DFT results

Crystal  Space group  System  Theory  Remark  Result
cubic perovskite PbVO3  -  no spin  revPBE  -  density of states within about 0.4 eV of the Fermi level 0.389 states/eV per atom
CrZrN2Cl  No. 22  on the lattice of VZrN2Cl  GGA-PBEsol  doubtful  density of states within about 0.4 eV of the Fermi level 0.527 states/eV per atom
Ti2Ta3Nb3C4  No. 156  -0.5% uniaxial strain along [0001]  GGA-PBEsol  -  density of states within about 0.4 eV of the Fermi level 0.579 states/eV per atom; energy relative to the unstrained cell 0.351 meV/atom; uniaxial stress, positive in tension -1.901 GPa
CrN  No. 139  +2.25% shear strain between [110] and [001]  GGA-PBEsol  doubtful  density of states within about 0.4 eV of the Fermi level 0.630 states/eV per atom
Pb8C7Ge  No. 156  -  r²SCAN  -  density of states within about 0.4 eV of the Fermi level 0.157 states/eV per atom
Li2Mn2CoO8  No. 12  -2% biaxial strain in the (001) plane  GGA-PBEsol  doubtful  density of states within about 0.4 eV of the Fermi level 0.365 states/eV per atom; spin polarisation near the Fermi level 67.11 %; largest spin moment on one atom 2.198 μB; energy relative to the unstrained cell 6.970 meV/atom; mean in-plane stress, positive in tension -5.356 GPa
AuNiSe2  No. 38  at 4.5 GPa  GGA-PBE  -  density of states within about 0.4 eV of the Fermi level 0.750 states/eV per atom
Hf2ZrNbO8  No. 38  +1.5% uniaxial strain along [100], other dimensions held  GGA-PBEsol  doubtful  density of states within about 0.4 eV of the Fermi level 0.302 states/eV per atom